Compound  System  Theory  Remark  log10 of the Ru(0001)/SiO2 uptake rate ratio at 150 °C  log10 of the Ru(0001)/SiO2 uptake rate ratio at 250 °C  log10 of the Ru(0001)/SiO2 uptake rate ratio at 350 °C
clean (0001) surface of ruthenium in comparison with amorphous SiO2 bearing 4.1 OH per square nanometer  initial uptake of tetrakis(dimethylamido)titanium with no inhibitor, precursor at 10 Pa  transition-state theory on optB88-vdW//r²SCAN+rVV10 (no better than guessing on published processes)  r2SCAN+rVV10 missed its lab check on sticking probabilities; first steps on ideal surfaces, not a film's selectivity; one patch of a glass that a learned potential made; the slab has a lower form; this approach missed its lab check on selectivity; uptake on Ru(0001) may be too high; uptake on SiO2 may be too high  0.0  0.0  0.0